formula & symmetry & system & theory & remark & specific surface energy [J/m2] \\
\hline
PbRu2O6 & P-31m & (10-11) surface, 13.4 Å film & DFT-PBEsol & - & 0.62 \\
Pd₃Ca₂Sb₂(1 0 0) surface & C2/m & thickness t = 9.9 Å & DFT-HSE06 & doubtful: it includes the strain energy of another functional's geometry & 0.74 \\